Simulation summary

(101)-oriented alpha-cristobalite SiO2 with 4.9 Q3 Si-OH surface sites per nm², gain peak (mostly the bend of OH bonded to Hf and Si) in the infrared difference spectrum (after less before, reacting groups only, field normal to the surface, 20 cm-1 line width) of the step O-HfCl3* + H2Se → O-HfCl2(SeH)* + HCl (earlier: HfCl4 binds at O-H and loses Cl as HCl), 1.6 nm² cell | r2SCAN+rVV10 (remark: not checked against measurements; the product may have lower forms) | per-cell gain in infrared absorption intensity, given as that of one equally tall line: 78 km/mol